First-principles data

When rhombohedral lanthanum ferrite is calculated with HSE06, the calculated E$_g$ (direct) is 3.73 eV.
When GaAgSiTe$_4$ (space group No. 82) is calculated with HSE06, the calculated E$_g$ (direct) is 2.30 eV.
We ran HSEsol on Rb2LiIrBr6 (space group P-3m1) and found that its calculated E$_g$ (direct) is 3.09 eV, its calculated band gap with SOC is 2.94 eV, its D$_{calc}$ is 4.76 g cm⁻³ and its ΔE vs. competing phases is -17 meV per atom.
We ran r2SCANh on LuHf2TaO8 (space group P1) (no spin) and found that its calculated E$_g$ (direct) is 5.11 eV and its D$_{calc}$ is 10.45 g cm⁻³.
When cobalt(II) oxide (CoO) (space group No. 194) is calculated with r2SCAN+U, the calculated E$_g$ (direct) is 2.90 eV.
We ran HSE06 on BaAg$_2$O$_2$ (space group No. 141) and found that its calculated E$_g$ (direct) is 3.09 eV, its D$_{calc}$ is 6.79 g cm⁻³ and its ΔE vs. competing phases is 14 meV per atom.
We ran HSE06 on Tl2S3 (space group Cmc21) and found that its calculated E$_g$ (direct) is 1.31 eV.
We ran HSE06 on Cs2PtH2 (space group I4/mmm) and found that its calculated E$_g$ (direct) is 2.38 eV.
We ran HSE06 on NbRbBr$_6$ (space group No. 148) and found that its calculated E$_g$ (direct) is 2.44 eV.
We ran HSE06 on CuLi$_2$N (space group No. 194) and found that its calculated E$_g$ (direct) is 1.12 eV, its D$_{calc}$ is 3.55 g cm⁻³ and its ΔE vs. competing phases is 14 meV per atom.
When MgCs$_2$I$_4$ (space group No. 40) is calculated with HSE06, the calculated E$_g$ (direct) is 4.93 eV.
When cubic PbZrO3 (space group Pm-3m) is calculated with HSE06, the calculated E$_g$ (direct) is 3.48 eV.
When W$_3$TeSe$_2$S$_3$ (space group No. 8) is calculated with HSE06, the calculated E$_g$ (direct) is 1.66 eV.
We ran r2SCAN+U on K2NaFeF6 (space group Fm-3m) and found that its calculated E$_g$ (direct) is 4.01 eV.
When alpha-uranyl hydroxide is calculated with r2SCAN+rVV10, the calculated E$_g$ (direct) is 2.17 eV.
We ran HSE06 on WYN$_3$ (space group No. 40) and found that its calculated E$_g$ (direct) is 2.71 eV.
We ran HSE06 on orthorhombic potassium calcium fluoride (space group No. 62) and found that its calculated E$_g$ (direct) is 8.99 eV. In experiments on it, the band gap is 10.86 eV.
We ran HSE06 on BiTlPo$_2$ (space group No. 166) and found that its calculated E$_g$ (direct) is 0.19 eV.
We ran HSE06 on zinc nitrate (Zn(NO$_3$)$_2$) (space group No. 148) and found that its calculated E$_g$ (direct) is 5.19 eV.
When MnNiAc$_2$O$_6$ (space group No. 148) is calculated with r²SCAN, the calculated E$_g$ (direct) is 2.20 eV.
When TiSrLi$_2$O$_4$ (space group No. 82) is calculated with r2SCANh, the calculated E$_g$ (direct) is 5.87 eV, the D$_{calc}$ is 3.28 g cm⁻³ and the ΔE vs. competing phases is 160 meV per atom.
We ran r2SCAN+U on MnKCl$_4$ (space group No. 148) and found that its calculated E$_g$ (direct) is 1.28 eV.
When Ba4S3Cl2 (space group Cmcm) is calculated with HSE06, the calculated E$_g$ (direct) is 3.25 eV.
When KLaGeSe4 (space group P21) is calculated with HSE06, the calculated E$_g$ (direct) is 2.59 eV.